Computed values

PBEsol gives Ti4In2BO in P-3m1 an enthalpy of formation of -0.9 eV/atom.
MACE-MPA-0 (machine-learned potential) predicts that TiNi2Al3 in P-3m1 has an enthalpy of formation of -0.3 eV/atom.
optB88-vdW gives Hf4Se5Te3 in Cm (Cm ordered phase, 50% dissimilar pairs) (remark: doubtful: it includes the strain energy of another functional's geometry) an enthalpy of formation of -1.2 eV/atom.
LDA predicts that Mg4SnSiO8 in P3m1 (remark: doubtful: it includes the strain energy of another functional's geometry) has an enthalpy of formation of -2.7 eV/atom.
LDA gives SnZn4SeTe4 in R3m an enthalpy of formation of -0.2 eV/atom.
r²SCAN gives SnGe4Si7 in Cm an enthalpy of formation of 0.1 eV/atom.
PET-MAD-S 1.6 (machine-learned potential) gives InGa2AlAs4 in R3m an enthalpy of formation of -0.4 eV/atom.
r²SCAN gives Mg2CdWO6 in Imm2 an enthalpy of formation of -2.2 eV/atom.
PBE gives HfGeTi2O8 in Pmm2 (remark: doubtful: it includes the strain energy of another functional's geometry) an enthalpy of formation of -2.6 eV/atom.
rSCAN gives Au2SrSnO4 in P-3m1 (remark: doubtful: it includes the strain energy of another functional's geometry) an enthalpy of formation of -1.2 eV/atom.
MACE-MPA-0+D3(BJ) (machine-learned potential) predicts that CaSrTi2O6 in P4/mmm has an enthalpy of formation of -3.4 eV/atom.
LDA gives ScInAl2O6 in R3 (remark: doubtful: it includes the strain energy of another functional's geometry) an enthalpy of formation of -3.1 eV/atom.
rev-vdW-DF2 predicts that Ca3SnI8 in P3m1 has an enthalpy of formation of -1.7 eV/atom.
SevenNet-0+D3(BJ) (machine-learned potential) predicts that Sb4OSe4Te in Cm has an enthalpy of formation of -0.3 eV/atom.
PET-OMat-S (machine-learned potential) predicts that SrCo2P2 in I4/mmm has an enthalpy of formation of -0.9 eV/atom.
rSCAN gives In2PAs in P-4m2 (remark: doubtful: it includes the strain energy of another functional's geometry) an enthalpy of formation of -0.4 eV/atom.
BLYP predicts that WMoP3Sb in Cm has an enthalpy of formation of -0.1 eV/atom.
r²SCAN+rVV10 predicts that VWCP in R3m (remark: doubtful: it includes the strain energy of another functional's geometry) has an enthalpy of formation of -0.3 eV/atom.
PBE gives β-TaRu an enthalpy of formation of -0.3 eV/atom.
PBE predicts that Ti2W2Co5Ni in P4/mmm has an enthalpy of formation of -0.1 eV/atom.
LDA gives Fe13Co3 in P4/mmm (remark: doubtful: it includes the strain energy of another functional's geometry) an enthalpy of formation of 0.0 eV/atom.
PBE gives RbNaO8I2 in R-3m (remark: doubtful: it includes the strain energy of another functional's geometry) an enthalpy of formation of -0.6 eV/atom.
SevenNet-0 (machine-learned potential) gives KPtIn in F-43m an enthalpy of formation of -0.1 eV/atom.
MACE-MPA-0 (machine-learned potential) predicts that RuNi3Ge2Si2 in Pm has an enthalpy of formation of -0.4 eV/atom.